Simulation summary

crystal & space group & system & theory & remark & E$_{vac}$ − E$_{CBM}$ [eV] \\
\hline
I1 K2 O6 Y1 & Fm-3m, no. 225 & (110) surface, 11.6 Å film & r²SCAN & - & 3.5 \\
Bi1 Cu1 O3 & - & (001) film, about 13 Å thick (on the ordered crystal's own axes), with Sb for the outermost Bi & HSE06 & - & 5.2 \\
Nb2RuTe4 & C2/m & (110) surface, 10.6 Å film & HSE06 & doubtful & 4.5 \\
Hf1 P2 Sr1 & R3m, no. 160 & (11-20) surface, 5.7 Å film & HSE06 & - & 3.2 \\